DFT results

| crystal | space group | system | functional | remark | result | expt. |
|---|---|---|---|---|---|---|
| orthorhombic Zn2NI (001) surface | Pnma | 11.8 Å film | LDA | - | ionization energy 6.35 eV | - |
| tetragonal Ge2Si3 | I4_1 | B_Si (next to 1 Ge and 3 Si), 1 in 24 | r²SCAN+SOC | doubtful: it includes the strain energy of another functional's geometry | ΔE_sub 0.81 eV | - |
| monoclinic Pb4SnSe4Te (010) surface | Cm | 4.3 Å film | PBEsol | - | electron affinity 3.38 eV | - |
| ScHf3Pt2 intermetallic | - | film, in (110) orientation,, about 8 Å thick (on the ordered crystal's own axes) | r2SCAN | - | N(E) within ~0.2 eV of EF 0.793 states/eV per atom | - |
| InGaSeTe | - | I_Se in a sheet, 1 in 9 | PBEsol | doubtful | total magnetization of the cell 0.335 μB; largest atomic spin magnetic moment 0.012 μB | - |
| tetragonal Ba2AuInO4 (barium gold indium oxide) | P4/mmm | In_Au^×, 32-atom cell, from the pure elements | r2SCAN | - | defect formation enthalpy ΔHf 0.91 eV | - |
| orthorhombic NbVAu intermetallic | Cmmm | - | optB88-vdW | - | N(E) within ~0.4 eV of EF 0.790 states/eV per atom | - |
| orthorhombic ZrMoGe (zirconium molybdenum germanide) | Pnma | (001) face, 8.3 Å film | HSE12s | - | WF 4.21 eV | - |
| hexagonal HfZr2B6 (hafnium zirconium boride) | P6/mmm | Ti_Zr, 1 in 12 | r2SCAN | - | N(E) within ~0.4 eV of EF 0.097 states/eV per atom | - |
| tetragonal Sr2CuGaO3S (100) surface | P4/nmm | 7.7 Å film | r²SCAN+D4 | - | ionization energy 3.37 eV | - |
| Hg3S2Se | P3m1 | (11-20) surface, 8.4 Å film | PBEsol | doubtful: the cells may differ in a second way, such as a distortion that only some of them made, so their differences needn't come from the stated change | ionization energy 5.44 eV | - |
| ScInAlN3 | C2/c | (010) surface, 14.0 Å film | HISS | - | calculated electronic band gap 1.11 eV | - |
| orthorhombic Mg2SiO4 | Cmc2_1 | Re_Si, 1 in 6 | r2SCAN | - | length of lattice vector a 2.809 Å; cell length b 9.451 Å; length of lattice vector c 9.472 Å; mean dopant-site bond length (CN = 6) 2.016 Å; relative change in mean atomic volume 3.596 % | - |
| wolframite-type ScNbO4 | P2/c | La substituting for Sc, 1 in 4 | LDA | doubtful: it includes the strain energy of another functional's geometry | ΔE_sub 0.54 eV | - |
| tetragonal LaMnSiN | P4/nmm | Zn_Mn, 1 in 8 | HSE06 | doubtful: it includes the strain energy of another functional's geometry | ΔE_sub -0.58 eV | - |
| ZrTe (zirconium telluride) | - | freestanding sheet | HSE12s | doubtful | ionization energy 3.84 eV | - |
| hexagonal Hf3PtCu2Zn3 intermetallic | P-62m | - | GAM | doubtful: it includes the strain energy of another functional's geometry | E_form -0.16 eV atom⁻¹ | - |
| hexagonal Ta2AgAl3 intermetallic | P6_3/mmc | (10-10) face, 4.5 Å film | r²SCAN+SOC | doubtful: it includes the strain energy of another functional's geometry | surface energy γ 2.23 J/m² | - |
| tetragonal Ba2IrO4 (barium iridium oxide) | I4/mmm | P_Ir, 1 in 5 | MS-B86bl | - | N(E) within ~0.4 eV of EF 0.360 states/eV per atom | - |
| ZnO | I4/m | (110) surface, 5.8 Å film | GW (G0W0@PBEsol) | - | calculated Eg^dir 4.037 eV | bulk ZnO (wurtzite, P63mc): band gap 3.2 eV |
| monoclinic Hf4NbC2N3 (010) surface | Cm | 9.0 Å film | PBEsol | - | surface energy γ 1.76 J/m² | - |
| tetragonal Rb2GeBr2I2 | I4/mmm | - | r²SCAN+SOC | - | electron effective mass m* 0.19 m_0 | - |
| tetragonal Ca3Ag2 intermetallic | P4/mbm | (100) face, 12.0 Å film | r2SCAN | - | average nearest-neighbor distance 2.992 Å; film thickness (nucleus to nucleus) 10.63 Å; shortest interatomic contact 2.775 Å | - |
| tetragonal Y2CoZn intermetallic | P4/mmm | (110) face, 4.8 Å film | BLYP | - | calculated electronic band gap 0.00 eV | - |